Calculated properties

Q: What does PW91 give for a nanosheet of Ga₂BiSbTe₆ (remark: doubtful: it includes the strain energy of another functional's geometry)?
A: The alloy formation energy referenced to the corresponding Bi₃SbTe₆ and Ga₃SbTe₆ sheets is 23.36 meV/atom.